Simulation summary

Task: estimate the r²SCAN result for Clᵢ migration in dititanium nitride (No. 136) (at rest Cl takes a site of N and pushes that atom out, at the highest saddle for diffusion along [001], Cl next to 8 Ti and 4 N).
Answer: minimum Cl-Ti distance 2.26 Å, minimum Cl-N distance 2.67 Å, d(Cl–nearest ideal Ti site) 1.93 Å and site-to-site distance d for the Cl jump 1.51 Å